crystal & case & functional & remark & average magnitude of C_Q(⁷¹Ga) over 6 such Ga sites [MHz] & smallest magnitude of the ⁷¹Ga quadrupole coupling constant C_Q over 6 sites where the metal is Ga [MHz] & highest gallium-71 quadrupolar coupling magnitude C_Q across 6 sites where the atom is gallium [MHz] & standard deviation (1σ) of the magnitude of the ⁷¹Ga quadrupolar coupling constant C_Q over 6 sites where that atom is Ga [MHz] \\
\hline
amorphous mixed oxide of indium, gallium and zinc in the atomic proportions 1:3:2 & nearest metal to an H on metal at an O vacancy holding two H (charge +2) & r2SCAN & such values missed their lab check; a learned potential made the glass; some sites include a lasting rearrangement of the glass & 13.3 & 7.3 & 19.5 & 4.3 \\